According to DFT-HSE06, Se at the O position in beta-Ga2O3 (charge +1, spin 1/2, on the O site with 3 Ga at a mean 1.91 Å, about C1 symmetry, nucleus: Ga with 3 O at 1.81 to 1.83 Å and 1 Se at 2.32 Å, 2.32 Å from the atom with the most spin) (remark: this charge is never the stable one) has a ⁶⁹Ga nuclear quadrupole coupling eQV_zz/h of 37.4 MHz, a quadrupolar asymmetry parameter ηQ of 0.32, an integrated spin magnetization in the atom's Voronoi volume of 0.001 electrons, a site-projected net spin of s character (PAW sphere) of -0.002 electrons, a local p-channel spin population (PAW-sphere projection) of -0.004 electrons and a d-projected spin magnetization within the atom's PAW sphere of 0.002 electrons.

According to PBEsol on HSE06 geometries, Be at the Ga position in hexagonal GaN (charge 0, spin 1/2, about C3v symmetry, nucleus: Ga with 4 N at 1.95 to 1.97 Å, 5.13 Å from the atom with the most spin, mean of 3 alike) has a ⁶⁹Ga nuclear quadrupole coupling eQV_zz/h of 2.72 MHz and an integrated spin magnetization in the atom's Voronoi volume of 0.002 electrons.

At the DD-PBE0 on HSE06 geometries level, Ga on Si's site next to Ge on Si's site in α-quartz SiO2 in P3221 (charge 0, spin 1/2, about C1 symmetry, nucleus: Ga with 4 O at 1.75 to 2.01 Å, part of the defect, 2.01 Å from the atom with the most spin) (remark: HSE06, which gave the structure, may spread the hole too far) shows a ⁶⁹Ga nuclear quadrupole coupling eQV_zz/h of 70.5 MHz and an integrated spin magnetization in the atom's Voronoi volume of -0.006 electrons.